When BaEuZnS3 (barium europium zinc sulfide) [Cmcm] is calculated with r²SCAN+rVV10, the formation enthalpy is -1.94 eV/atom.
When BaIrO3 (barium iridium oxide) [Cmcm] is calculated with DFT (r2SCAN), the formation enthalpy is -1.75 eV/atom.
We ran DFT (r2SCAN) on the Hf-Mn-Pd compound Hf4MnPd [P4/mmm] and found that its formation enthalpy is -0.25 eV/atom.
We ran r²SCAN+U on Mn2FeF8 (manganese iron fluoride) [I-42m] and found that its formation enthalpy is -2.71 eV/atom.
When AgZn2 [C2/m] is calculated with DFT (r2SCAN), the formation enthalpy is -0.03 eV/atom.
When MoTeSe [R3m] is calculated with r²SCAN+rVV10, the formation enthalpy is -0.50 eV/atom.
We ran DFT (r2SCAN) on Mn2FeCoP2 (manganese iron cobalt phosphide) [Pmc21] and found that its formation enthalpy is -0.58 eV/atom.
When BaPd2Ge (barium palladium germanide) [R-3m] is calculated with DFT (r2SCAN), the formation enthalpy is -0.68 eV/atom.